1. orthorhombic hafnium oxide (HfO₂) [Pca2₁], pair made of aluminum substituting for hafnium and hydrogen at an interstitial site (Al_Hf–Hᵢ), charge -2, C1 symmetry, local vibrational mode: the 2nd highest of 3: r2SCAN fractional contribution of the defect's hydrogen atom to the kinetic energy of the mode 0.93, fraction of the mode's kinetic energy on one O atom 2.27 Å from the defect H atom 0.02, fraction of the mode's kinetic energy on one O atom 2.25 Å from the defect H atom 0.02
2. α-quartz SiO2 [P3221], C on Si's site next to Ga on Si's site, charge -1, C1 symmetry, local vibrational mode: the 4th highest of 5, in a phonon gap: r2SCAN fraction of the mode's kinetic energy on one O atom 1.41 Å from the defect C atom 0.26, fractional contribution of the defect's carbon atom to the kinetic energy of the mode 0.25, fraction of the mode's kinetic energy on one O atom 1.42 Å from the defect C atom 0.15, mode kinetic energy fraction on the larger contributor of 2 nearby Si atoms 0.12, mode kinetic energy fraction on the smaller contributor of 2 nearby Si atoms 0.10, fraction of the mode's kinetic energy on one O atom 1.33 Å from the defect C atom 0.04
3. 4H-silicon carbide, nitrogen at an interstitial site (Nᵢ), 4H polytype, charge 0, Cs symmetry, local vibrational mode: the 3rd highest of 4: r2SCAN fractional contribution of the defect's nitrogen atom to the kinetic energy of the mode 0.72, mode KE fraction on one Si (1.68 Å from defect N) 0.12, mode KE fraction on one Si (1.71 Å from defect N) 0.07, mode KE fraction on one C (1.38 Å from defect N) 0.03, vibration angle of the defect's N atom with respect to the c-axis 35 degrees
4. wurtzite GaN [P63mc], interstitial H next to interstitial N, charge +1, C1 symmetry, local vibrational mode: the 7th highest of 7, in a phonon gap: r2SCAN fractional contribution of the defect's nitrogen atom to the kinetic energy of the mode 0.53, modal KE fraction (N neighbor, 1.34 Å from defect N) 0.15, mode kinetic energy fraction on the larger contributor of 2 nearby Ga atoms 0.14, fractional contribution of the defect's hydrogen atom to the kinetic energy of the mode 0.03, mode KE fraction on one Ga (1.98 Å from defect N) 0.02, mode KE fraction on one Ga (1.97 Å from defect N) 0.02
5. diamond cubic silicon [Fd3̄m], pair made of nitrogen at an interstitial site and oxygen at an interstitial site (Nᵢ–Oᵢ), charge +1, Cs symmetry, local vibrational mode: the highest of 6: r2SCAN fractional contribution of the defect's nitrogen atom to the kinetic energy of the mode 0.82, mode KE fraction on one Si (1.75 Å from defect N) 0.06, fractional contribution of the defect's oxygen atom to the kinetic energy of the mode 0.05, mode KE fraction on one Si (1.72 Å from defect N) 0.04, mode KE fraction on one Si (1.74 Å from defect N) 0.03, displacement angle θ relative to ⟨111⟩ (defect N) 10 degrees
6. sapphire (alumina), nitrogen at an interstitial site (Nᵢ), charge 0, C1 symmetry, local vibrational mode: the only one found about its light atoms, mainly a stretch of O-N: r2SCAN fractional contribution of the defect's nitrogen atom to the kinetic energy of the mode 0.50, fraction of the mode's kinetic energy on one O atom 1.33 Å from the defect N atom 0.49, vibration angle of the defect's N atom with respect to the c-axis 73 degrees